[DFT-r2SCAN] Nb7Pt in P4/mmm, dilute Cu solute: enthalpy of solution of Cu = 0.26 eV, Cu dissolution enthalpy under solute-saturated conditions = 0.29 eV, change in supercell volume due to one Cu atom = -1.5 Å^3, ΔH_sol(saturation) − ΔH_sol(elemental reference) = 0.03 eV
[DFT-r2SCAN] Hf1 N3 Zr2 in P3̄m1, trigonal, dilute Cu impurity: enthalpy of solution of Cu = 0.89 eV, Cu dissolution enthalpy under solute-saturated conditions = 0.89 eV, change in supercell volume due to one Cu atom = -0.6 Å^3, ΔH_sol(saturation) − ΔH_sol(elemental reference) = 0.00 eV